DFT results

crystal, symmetry, system, theory, result
sodium arsenide (Na₃As), "Fm3̄m, #225", -1% uniaxial strain along [110], optB88-vdW, min. optical phonon freq. at Γ (imag. as negative) 96.41 cm^-1
Pb4SeS3, Pm-3m, +2.4% biaxial strain in the (001) plane, PET-OMat-S (machine-learned potential), min. optical phonon freq. at Γ (imag. as negative) -68.25 cm^-1
CaCdBr4, P2/m, -3% uniaxial strain along [001], PBE+D3(BJ), "min. optical phonon freq. at Γ (imag. as negative) 49.66 cm^-1; relative permittivity εr (electronic contribution, averaged over directions) 3.721"
aluminum gallium nitride (AlGa₂N₃), "Imm2, #44", +0.5% biaxial strain in the (001) plane, PET-OMat-S (machine-learned potential), min. optical phonon freq. at Γ (imag. as negative) 174.4 cm^-1
zincblende ZnO, -, -4.5% biaxial strain in the (110) plane, Tersoff (force field), min. optical phonon freq. at Γ (imag. as negative) 557.1 cm^-1
WSSe, -, "sheet, +1% biaxial strain in its plane", DFT-PBEsol, min. optical phonon freq. at Γ (imag. as negative) 200.6 cm^-1
KBiTi2Se6, P4/mmm, -, MACE-MPA-0 (machine-learned potential), min. optical phonon freq. at Γ (imag. as negative) -66.99 cm^-1
Ge₃SSe₂, "Immm, #71", -, DFT-PBE, min. optical phonon freq. at Γ (imag. as negative) -121.1 cm^-1
2H-TaS₂, -, -, optB88-vdW, min. optical phonon freq. at Γ (imag. as negative) 23.57 cm^-1
intermetallic Ir₇Ni, "C2/m, #12", -, PET-OMat-S (machine-learned potential), min. optical phonon freq. at Γ (imag. as negative) 86.47 cm^-1
cesium silver oxide (CsAgO), "I4/mmm, #139", -2% biaxial strain in the (001) plane, PET-MAD-S 1.6 (machine-learned potential), min. optical phonon freq. at Γ (imag. as negative) 29.69 cm^-1
TaSbO₅, "Pm, #6", -1.5% biaxial strain in the (001) plane, DFT-PBEsol, "min. optical phonon freq. at Γ (imag. as negative) 77.56 cm^-1; relative permittivity εr (electronic contribution, averaged over directions) 4.536; n_avg (long-wavelength limit, mean over directions) 2.130"
potassium lanthanum titanium oxide (KLaTi₂O₆), "I4̄2m, #121", -, MACE-MPA-0 (machine-learned potential), min. optical phonon freq. at Γ (imag. as negative) -108.5 cm^-1
tantalum nitride (TaN), "P6₃/mmc, #194", -4.5% biaxial strain in the (0001) plane, optB88-vdW, min. optical phonon freq. at Γ (imag. as negative) 154.4 cm^-1
CdZnSeTe, Pmm2, -, DFT-r2SCAN, min. optical phonon freq. at Γ (imag. as negative) 49.15 cm^-1
intermetallic ZnAg₂Sn, "Fm3̄m, #225", -, DFT-PBEsol, min. optical phonon freq. at Γ (imag. as negative) 77.47 cm^-1